First-principles data

monoclinic HfO2, Nb incorporated on the Hf sublattice, lowest formation energy configuration for each q by DFT-HSE06 (remark: not checked against measurements) => relaxation volume (charge +1, Fermi level at the valence band top) -3.8 Å³, relaxation volume (charge +1, Fermi level at the conduction band bottom) -3.7 Å³, slope of the formation energy with tensile biaxial strain in the (001) plane (charge +1, Fermi level at the valence band top) 105 meV/%, slope of the formation energy with tensile strain under uniaxial stress along [100] (charge +1, Fermi level at the valence band top) 61 meV/%